DFT results

With DFT-LDA, we obtain for intermetallic Ti₃Ta₆Mo₂W [Immm] (remark: doubtful: it includes the strain energy of another functional's geometry) an excess enthalpy over a mechanical mixture of Immm TiTa₂Mo and Immm TiTa₂W of 0.734 meV per atom.